- CsBaI3 in No. 62: r2SCAN+rVV10 heat of formation -1.97 eV/atom
- YZr5N6 in No. 12: DFT-r2SCAN heat of formation -1.94 eV/atom
- Na4MgF6 in No. 167: DFT-r2SCAN heat of formation -3.15 eV/atom
- silver plumbite in No. 15: DFT-HSE06 heat of formation -0.49 eV/atom